At the strained cells' stresses (r²SCAN) level, Mg2GeO4 [Imma, No. 74] (temperature: 300, bands: hse06, carriers: electrons, doping: 19) shows a longitudinal modulus used as AMSET input of 275 GPa.
At the strained cells' stresses (r²SCAN+rVV10) level, ordered Cd0.75Zn0.25Te [I-42m, No. 121] (temperature: 300, bands: hse06, carriers: electrons, doping: 19) shows a longitudinal modulus used as AMSET input of 66 GPa.
According to strained cells' stresses (r²SCAN+rVV10), the cesium rubidium platinum carbide CsRbPtC2 [P3m1, No. 156] (temperature: 300, carriers: holes, doping: 19) has a longitudinal modulus used as AMSET input of 63 GPa.
At the strained cells' stresses (r²SCAN+rVV10) level, PbGeTe2 [R3m, No. 160] (temperature: 300, carriers: holes, doping: 19) shows a longitudinal modulus used as AMSET input of 63 GPa.
According to strained cells' stresses (r²SCAN), antifluorite Li2S has a longitudinal modulus used as AMSET input of 89 GPa.
According to strained cells' stresses (r²SCAN), AlGeSbTe [P3m1, No. 156] (temperature: 300, bands: hse06, carriers: holes, doping: 19) has a longitudinal modulus used as AMSET input of 35 GPa.
At the strained cells' stresses (r²SCAN+rVV10) level, rock-salt AgCl [Fm-3m, No. 225] (temperature: 300, carriers: holes, doping: 19) shows a longitudinal modulus used as AMSET input of 67 GPa.
According to strained cells' stresses (r²SCAN), the gold niobium telluride Au3NbTe4 [P-43m, No. 215] (temperature: 300, bands: hse06, carriers: electrons, doping: 19) has a longitudinal modulus used as AMSET input of 54 GPa.
According to strained cells' stresses (r²SCAN+rVV10), LuYCBr2 [P3m1] (temperature: 300, bands: hse06, carriers: electrons, doping: 19) has a longitudinal modulus used as AMSET input of 76 GPa.
At the strained cells' stresses (r²SCAN) level, YHPo [P-6m2, No. 187] (temperature: 300, bands: hse06, carriers: holes, doping: 19) shows a longitudinal modulus used as AMSET input of 131 GPa.
At the strained cells' stresses (r²SCAN+rVV10) level, NbHS2 [R3m] shows a longitudinal modulus used as AMSET input of 108 GPa.
According to strained cells' stresses (r²SCAN), Th3P4-type Th3As4 (temperature: 600, bands: hse06, carriers: electrons, doping: 19) has a longitudinal modulus used as AMSET input of 175 GPa.
At the strained cells' stresses (r²SCAN) level, spinel Sn3N4 [Fd-3m, No. 227] shows a longitudinal modulus used as AMSET input of 331 GPa.
According to strained cells' stresses (r²SCAN+rVV10), the lithium mercury tin telluride Li2HgSnTe4 [I-42m, No. 121] has a longitudinal modulus used as AMSET input of 43 GPa.
According to strained cells' stresses (r²SCAN), Ba3Mg4Cd2As6 [P31m] (temperature: 300, bands: hse06, carriers: electrons, doping: 19) has a longitudinal modulus used as AMSET input of 97 GPa.
According to strained cells' stresses (r²SCAN+rVV10), the bismuth aluminum bromide BiAlBr6 [R3, No. 146] (temperature: 300, bands: hse06, carriers: holes, doping: 19) has a longitudinal modulus used as AMSET input of 26 GPa.
At the strained cells' stresses (r²SCAN+rVV10) level, the magnesium aluminum selenide MgAl2Se4 [R-3m, No. 166] shows a longitudinal modulus used as AMSET input of 64 GPa.
According to strained cells' stresses (r²SCAN+rVV10), NaBiTe2 [R-3m] (temperature: 300, carriers: holes, doping: 19) has a longitudinal modulus used as AMSET input of 58 GPa.
At the strained cells' stresses (r²SCAN+rVV10) level, InSCl [P2_1/m, No. 11] (temperature: 300, bands: hse06, carriers: electrons, doping: 19) shows a longitudinal modulus used as AMSET input of 44 GPa.
According to strained cells' stresses (r²SCAN), the strontium platinum hydride Sr2PtH4 [I4/mmm, No. 139] (temperature: 600, bands: hse06, carriers: electrons, doping: 20) has a longitudinal modulus used as AMSET input of 79 GPa.
According to DFT (r2SCAN), the rubidium lithium sulfide RbLiS [P4/nmm, No. 129] has a longitudinal modulus used as AMSET input of 49 GPa, an ε∞ (AMSET input) of 3.5, a total (electronic + ionic) dielectric constant passed to AMSET of 7.9, an effective polar phonon energy of 32 meV, a hole deformation potential of 1.5 eV and an AMSET hole mobility along the second-best axis at 300 K of 5 cm²/(V s).
At the strained cells' stresses (r²SCAN+D4) level, I-AuBr [I4_1/amd, No. 141] (temperature: 300, carriers: electrons, doping: 19) shows a longitudinal modulus used as AMSET input of 21 GPa.
According to strained cells' stresses (r²SCAN), the lithium rhodium sulfide LiRhS2 [R-3m, No. 166] (temperature: 300, bands: hse06, carriers: holes, doping: 19) has a longitudinal modulus used as AMSET input of 120 GPa.
At the strained cells' stresses (r²SCAN) level, KNaNb2N4 [I-4] (temperature: 300, bands: hse06, carriers: holes, doping: 19) shows a longitudinal modulus used as AMSET input of 99 GPa.
At the strained cells' stresses (r²SCAN) level, the indium titanium tantalum oxide InTiTaO6 [P4_2nm, No. 102] (temperature: 300, bands: hse06, carriers: holes, doping: 19) shows a longitudinal modulus used as AMSET input of 335 GPa.
At the strained cells' stresses (r²SCAN+rVV10) level, BeICl [Immm, No. 71] (temperature: 300, bands: hse06, carriers: holes, doping: 19) shows a longitudinal modulus used as AMSET input of 18 GPa.
At the strained cells' stresses (r²SCAN+rVV10) level, PdGeS3 [C2/m, No. 12] (temperature: 300, bands: hse06, carriers: holes, doping: 19) shows a longitudinal modulus used as AMSET input of 48 GPa.
According to strained cells' stresses (r²SCAN), InGeSbO6 [P4_2nm, No. 102] (temperature: 300, bands: hse06, carriers: holes, doping: 19) has a longitudinal modulus used as AMSET input of 351 GPa.
At the strained cells' stresses (r²SCAN) level, K2In2SnO6 [C2/m] shows a longitudinal modulus used as AMSET input of 140 GPa.
According to strained cells' stresses (r²SCAN), CuBe2BS4 [Pmn21] (temperature: 300, bands: hse06, carriers: holes, doping: 19) has a longitudinal modulus used as AMSET input of 200 GPa.
At the strained cells' stresses (r²SCAN+rVV10) level, the cesium niobium chloride CsNbCl6 [R-3, No. 148] (temperature: 300, bands: hse06, carriers: holes, doping: 19) shows a longitudinal modulus used as AMSET input of 27 GPa.
According to strained cells' stresses (r²SCAN), Pb3Zr2TiO9 [P3m1] has a longitudinal modulus used as AMSET input of 177 GPa.